Simulation summary

Mo (space group Im-3m), step along [010] on the (100) surface, unreconstructed, one layer high, from the vicinal (301) surface with terraces 4.7 Å wide, for the Mo atom with 8 neighbours within 3.25 Å; DFT-PBEsol; displacement Δz from the ideal bulk site along the outward normal of the vicinal surface: -0.21 Å; mean bond strain with respect to the bulk crystal: -3.3 %; ε$_{d}$ − E$_{F}$ (occupied states only): -2.20 eV
cobalt disilicide, A-type step on the (111) surface, fluorite structure, unreconstructed, terrace ending in a whole Si-Co-Si layer, one layer high, from the vicinal (335) surface with terraces 11.9 Å wide, second lowest-energy edge termination in PBEsol at midway chemical potentials, whose least coordinated atom is Si with 5 neighbours, stoichiometric, mean over the Si atoms with 6 neighbours within 2.76 Å; DFT-PBEsol; displacement Δz from the ideal bulk site along the outward normal of the vicinal surface: -0.16 Å; mean bond strain with respect to the bulk crystal: -2.3 %
WSi2, step along [1-11] on the (110) surface, C11b structure, unreconstructed, one layer high, from the vicinal (2 1 -1) surface with terraces 5.9 Å wide, lowest-energy edge termination in PBEsol at midway chemical potentials, whose least coordinated atom is Si with 5 neighbours, stoichiometric, for the W atom with 9 neighbours within 3.13 Å; DFT-PBEsol; displacement Δz from the ideal bulk site along the outward normal of the vicinal surface: -0.03 Å; mean bond strain with respect to the bulk crystal: -0.2 %; ε$_{d}$ − E$_{F}$ (occupied states only): -2.67 eV
scandium trialuminide, open ledge with line direction [11-2] on the (111)-oriented surface, L12 structure, unreconstructed, one layer high, from the vicinal (132) surface with terraces 5.8 Å wide, lowest-energy edge termination in PBEsol at midway chemical potentials, whose least coordinated atom is Sc with 6 neighbours, with 0.33 more Sc atoms per period than the crystal and its terraces would have, for the Sc atom with 6 neighbours within 3.46 Å; DFT-PBEsol; displacement Δz from the ideal bulk site along the outward normal of the vicinal surface: -0.07 Å; mean bond strain with respect to the bulk crystal: -1.4 %; ε$_{d}$ − E$_{F}$ (occupied states only): -1.24 eV
Cu (space group Fm-3m), kink in the A step (close-packed, with a square microfacet) on the (111) surface, unreconstructed, from the vicinal (659) surface with kinks 8.8 Å apart and terraces 8.3 Å wide, mean over the Cu atoms with 9 neighbours within 3.03 Å; DFT-PBEsol; displacement Δz from the ideal bulk site along the outward normal of the vicinal surface: -0.03 Å; mean bond strain with respect to the bulk crystal: -0.7 %; ε$_{d}$ − E$_{F}$ (occupied states only): -2.59 eV
NiAl (space group Pm-3m), step along [1-10] on the (110) surface, unreconstructed, one layer high, from the vicinal (3 3 -1) surface with terraces 8.6 Å wide, lowest-energy edge termination in PBEsol at midway chemical potentials, whose least coordinated atom is Al with 7 neighbours, with 0.5 more Al atoms per period than the crystal and its terraces would have, mean over the Al atoms with 10 neighbours within 2.98 Å; DFT-PBEsol; displacement Δz from the ideal bulk site along the outward normal of the vicinal surface: 0.11 Å; mean bond strain with respect to the bulk crystal: 0.9 %
aluminum (space group #225), A-type step on the (111) surface, unreconstructed, one layer high, from the vicinal (335) surface with terraces 9.0 Å wide, for the Al atom with 7 neighbours within 3.41 Å; DFT-PBEsol; displacement Δz from the ideal bulk site along the outward normal of the vicinal surface: -0.07 Å; mean bond strain with respect to the bulk crystal: -1.0 %
ruthenium aluminide (space group #221), [1-11]-oriented step edge on the (110) face, unreconstructed, one layer high, from the vicinal (4 3 -1) surface with terraces 8.5 Å wide, mean over the Al atoms with 10 neighbours within 3.09 Å; DFT-PBEsol; displacement Δz from the ideal bulk site along the outward normal of the vicinal surface: -0.02 Å; mean bond strain with respect to the bulk crystal: -0.3 %
nickel disilicide, A-type step on the (111) surface, fluorite structure, unreconstructed, terrace ending in a whole Si-Ni-Si layer, one layer high, from the vicinal (335) surface with terraces 12.1 Å wide, lowest-energy edge termination in PBEsol at midway chemical potentials, whose least coordinated atom is Si with 5 neighbours, stoichiometric, mean over the Ni atoms with 7 neighbours within 2.80 Å; DFT-PBEsol; displacement Δz from the ideal bulk site along the outward normal of the vicinal surface: -0.03 Å; mean bond strain with respect to the bulk crystal: -0.6 %; ε$_{d}$ − E$_{F}$ (occupied states only): -3.16 eV
molybdenum disilicide, [1-11]-oriented step edge on the (110) face, C11b structure, unreconstructed, one layer high, from the vicinal (3 2 -1) surface with terraces 9.8 Å wide, lowest-energy edge termination in PBEsol at midway chemical potentials, whose least coordinated atom is Si with 5 neighbours, stoichiometric, for the Mo atom with 9 neighbours within 3.13 Å; DFT-PBEsol; displacement Δz from the ideal bulk site along the outward normal of the vicinal surface: -0.01 Å; mean bond strain with respect to the bulk crystal: -0.3 %; ε$_{d}$ − E$_{F}$ (occupied states only): -2.61 eV
titanium nitride (space group #225), kink in the [010]-directed step bounding the (100) terrace, unreconstructed, from the vicinal (21 -1 5) surface with kinks 10.5 Å apart and terraces 8.8 Å wide, the sort of kink that has 0.5 fewer N atoms than the crystal and its terraces would have, mean over the Ti atoms with 4 neighbours within 2.53 Å; DFT-PBEsol; displacement Δz from the ideal bulk site along the outward normal of the vicinal surface: -0.14 Å; mean bond strain with respect to the bulk crystal: -3.9 %; ε$_{d}$ − E$_{F}$ (occupied states only): -3.29 eV